Calculated properties

HfGeO4 [I41/a], ion: O, by: vacancy, directions: 1 / r²SCAN (on a learned potential's structures, which DFT didn't relax again where its forces were small, with any size correction from that potential's own relaxations) / migration barrier for O by vacancies along the easiest path: 1.25 eV